Calculated properties

formula; space group; case; method; remark; reduction in lattice thermal conductivity at 300 K [%]; additional thermal resistivity at 300 K [m K/kW]
3C-SiC; F-43m; Fe on C's site, charge +2, 2 unpaired electrons, Fe relaxed off the site, like an interstitial beside a vacancy, no free-carrier scattering, 1e20 defects/cm³; r²SCAN + T-matrix and Boltzmann transport; "this method missed its lab check on dopants that give free carriers; the defect's scattering is probably a little low; leaves out scattering by the defect's spin or reorientation; may not be converged in the phonon mesh"; 61; 3.2